Simulation summary

Si<sub>3</sub>H<sub>8</sub> on PF<sub>3</sub>-covered, Si-terminated NiSi<sub>2</sub>(111) (PF<sub>3</sub> coverage 1.7 nm⁻²), slab area 1.15 × 10⁻¹⁴ cm² per cell by rev-vdW-DF2 => net Bader charge of the adsorbate -0.05 e, adsorbate-induced work function change 0.07 eV, maximum harmonic vibrational wavenumber of the adsorbate 2150 cm-1
CO-precovered Ir(111) (7.8 CO per nm²) with adsorbed HCOO, slab area 1.03 × 10⁻¹⁴ cm² per cell by rev-vdW-DF2 => net Bader charge of the adsorbate -0.48 e, adsorbate-induced work function change -0.30 eV, maximum harmonic vibrational wavenumber of the adsorbate 2977 cm-1
CH<sub>2</sub>(ads) on Rh(111) with an initial acetylacetonate coverage of 1.9 per nm², 1.57 nm² cell, acac: acetylacetonate by rev-vdW-DF2 => net Bader charge of the adsorbate -0.27 e, adsorbate-induced work function change -0.06 eV, maximum harmonic vibrational wavenumber of the adsorbate 2939 cm-1
CH3O adsorbed on Ru(10-15) precovered with 1.8 (EtCp) per nm², 1.69 nm² cell by rev-vdW-DF2 => net Bader charge of the adsorbate -0.51 e, adsorbate-induced work function change -0.14 eV, maximum harmonic vibrational wavenumber of the adsorbate 2970 cm-1
CH2 adsorbed on Si-terminated IrSi(011) (axes b < a < c) precovered with 8.9 CH3 per nm², slab area 1.57 × 10⁻¹⁴ cm² per cell by rev-vdW-DF2 (remark: the layer has a lower arrangement that the search missed) => net Bader charge of the adsorbate -0.25 e, adsorbate-induced work function change -0.03 eV, maximum harmonic vibrational wavenumber of the adsorbate 3063 cm-1
atomic Si adsorbed on Co/Si-terminated CoSi2(110) by rev-vdW-DF2 => net Bader charge of the adsorbate 0.28 e, Δφ on adsorption at 1.21 nm² per adsorbate 0.02 eV, maximum harmonic vibrational wavenumber of the adsorbate 312 cm-1
CHCN adsorbate on Al/Cu-terminated θ-phase CuAl<sub>2</sub>(101) by rev-vdW-DF2 => net Bader charge of the adsorbate -1.40 e, Δφ on adsorption at 1.41 nm² per adsorbate -0.09 eV, maximum harmonic vibrational wavenumber of the adsorbate 3057 cm-1
SiHCl3 adsorbed on Ru/Si-terminated CsCl-type RuSi(110) precovered with 2.1 tmm per nm², 0.97 nm² cell, tmm: trimethylenemethane by rev-vdW-DF2 (remark: it may split as it lands) => net Bader charge of the adsorbate -0.06 e, adsorbate-induced work function change 0.20 eV, maximum harmonic vibrational wavenumber of the adsorbate 1984 cm-1